Crystal & Symmetry & measured & Theory & Result \\
\hline
δ-YH2 & Fm-3m & a = 5.205 Å (CaF2 type) & PBE+D3 & lattice constant a 5.152 Å \\
chalcopyrite AlCuS$_{2}$ & - & a = 5.333, c = 10.435 Å (chalcopyrite, single crystal, X-ray powder diffraction) & optB88-vdW & lattice constant a 5.336 Å; lattice constant c 10.538 Å \\